r2SCAN meta-GGA predicts that a 2D slab of NbSn3S8 (+1% biaxial strain in its plane) has a density of states within about 0.2 eV of the Fermi level of 0.357 states/eV per atom.
WC gives C54-titanium disilicide (+2% biaxial strain in the (001) plane, other dimensions held) a density of states within about 0.2 eV of the Fermi level of 0.376 states/eV per atom.
TPSS gives rhombohedral CaZrSb2 (R-3m, #166) (on the lattice of CaZrBi2) a density of states within about 0.2 eV of the Fermi level of 0.247 states/eV per atom and a mean Fermi velocity of 5.582 10⁵ m/s.
GGA-PBEsol gives orthorhombic In3AlSbN3 (Pmm2, #25) a density of states within about 0.2 eV of the Fermi level of 0.141 states/eV per atom.
PBE+rVV10L gives cubic Mn3RhN (Pm-3m, #221) (at 12 GPa) a density of states within about 0.2 eV of the Fermi level of 1.288 states/eV per atom.
optB86b-vdW predicts that orthorhombic TaVWN3 (Amm2, #38) has a density of states within about 0.2 eV of the Fermi level of 0.418 states/eV per atom.
PBEsol+D3(BJ)-ATM gives hexagonal MoReS4 (P-6m2, #187) a density of states within about 0.2 eV of the Fermi level of 0.478 states/eV per atom.
MS2 predicts that Hf3V2N5 (R-3m) (+3% biaxial strain in the (0001) plane) has a density of states within about 0.2 eV of the Fermi level of 0.538 states/eV per atom.